rev-vdW-DF2 gives Mo5Nb6Ru (space group No. 71) a density of states within about 0.4 eV of the Fermi level of 0.609 states/eV per atom.
DFT (PBEsol) gives Ga substituting for Al in WZnAl2 (space group I4/mmm) (1 in 18) a density of states within about 0.4 eV of the Fermi level of 0.106 states/eV per atom.